First-principles data

Nb$_{3}$P$_{2}$ in P4/mbm, #127 / OFR2 / volume per atom 15.3 Å3/atom
Co$_{5}$CuTi$_{6}$ in Cmmm, #65 / DFT-r2SCAN (remark: doubtful) / volume per atom 13.5 Å3/atom